DD-RSH-CAM+SOC predicts that Cl4H2KRb in I422, no. 97 has a calculated band gap of 9.02 eV.

DFT-PBEsol gives hexagonal GePd2 (applied [0001]–[11-20] shear of +1.8%) (remark: without LO-TO splitting) a highest zone-center phonon of 248 cm-1.

HSE06+D3(BJ) predicts that BrHLu in R-3m, no. 166 has a formation energy of -1.47 eV/atom.

DFT-r2SCAN predicts that SrCaPt2Ga in Imm2 has a density of states within about 0.2 eV of the Fermi level of 0.365 states/eV per atom.